In2Zn9Y (space group No. 166) was studied in r2SCAN meta-GGA, where its cell volume per atom equals 17.1 Å^3/atom. Within r2SCAN+rVV10, C10H12Cl2CuN4O2 (space group No. 2) is found to have an energy separation to the next valence band of the same spin of 0.30 eV. Within r2SCAN meta-GGA, SnGaAu3 (space group No. 11) is found to have a σ_abs/V for a small spherical nanoparticle in water at λ = 400–700 nm of 15 μm²/μm³ and a σ_abs/V for a small spherical nanoparticle in water at λ = 700–1350 nm of 3.1 μm²/μm³. AlNiTi (space group No. 189) was studied in r2SCAN meta-GGA, where its cell volume per atom equals 13.9 Å^3/atom. CuYSrTe3 (space group No. 11) was studied in r2SCAN+rVV10, where its density-of-states mass of conduction electrons equals 0.82 mₑ, its NC (300 K) equals 1.8e+19 cm⁻³, its energy separation to the next conduction band equals 0.47 eV, its hole effective mass mh* equals 0.74 mₑ, its mh* (DOS) equals 1.9 mₑ and its Nv at 300 K equals 6.6e+19 cm⁻³. Within r2SCAN+rVV10, NiV2S6 (space group C2/m) is found to have a magnetization M of 0.00 μB/atom. LaPd5Au2 (space group I4/mmm) was studied in r2SCAN meta-GGA, where its elastic stiffness constant C11 equals 176 GPa, its elastic stiffness constant C12 equals 92.2 GPa, its elastic stiffness constant C13 equals 130 GPa, its elastic stiffness constant C33 equals 167 GPa, its elastic stiffness constant C44 equals 58.9 GPa and its elastic stiffness constant C66 equals 29.2 GPa. Within r2SCAN+rVV10, CuCeCsS3 (space group No. 63) is found to have an elastic stiffness constant C11 of 86.9 GPa, an elastic stiffness constant C12 of 20.7 GPa, an elastic stiffness constant C13 of 13.8 GPa, an elastic stiffness constant C22 of 44.8 GPa, an elastic stiffness constant C23 of 18.8 GPa and an elastic stiffness constant C33 of 112 GPa. Y4GeSe3 (space group No. 65) was studied in r2SCAN meta-GGA, where its 4d orbital population per Y atom (occupied states) equals 2.1, its 4s orbital population per Ge atom (occupied states) equals 1.3, its occupied Ge 4s band center relative to the Fermi level equals -8.71 eV, its 4p orbital population per Ge atom (occupied states) equals 3.3, its occupied Ge 4p band center relative to the Fermi level equals -2.20 eV and its 4p orbital population per Se atom (occupied states) equals 4.6. Within r2SCAN meta-GGA, BaSr3Bi4O12 (space group P1) is found to have a conduction-band effective mass of 0.40 mₑ. Within r2SCAN meta-GGA, Ga2CoTi8 (space group No. 71) is found to have a magnetization M of 0.00 μB/atom. Within r2SCAN meta-GGA, CrW4Ti (space group No. 12) is found to have a modulus of the chromium nuclear quadrupole coupling e²Qq/h of 0.905 MHz and a highest Cr NQR frequency of 0.496 MHz. Within r2SCAN meta-GGA, Ta7Cu3O19 (space group No. 176) is found to have a density-of-states mass of conduction electrons of 1.8 mₑ, a NC (300 K) of 6.1e+19 cm⁻³, an energy separation to the next conduction band of 0.23 eV, a hole effective mass mh* of 3.9 mₑ, a mh* (DOS) of 4.7 mₑ and a Nv at 300 K of 2.5e+20 cm⁻³. Within r2SCAN+rVV10, TiPr3Sb5 (space group No. 193) is found to have an occupied Sb 5p band center relative to the Fermi level of -2.64 eV. Within r2SCAN meta-GGA, PtSmAs (space group No. 194) is found to have a formation energy per atom of -1.41 eV/atom. Within r2SCAN shifted to the HSE06 gap, ZnTiO3 (zinc metatitanate) (space group No. 2) is found to have a refractive index n (λ → ∞) of 1.89, an optical dielectric constant of 3.59, a 589 nm refractive index of 1.94, an optical birefringence (λ → ∞) of 0.151, a Δn(589 nm) of 0.165 and an Abbe number Vd of 30.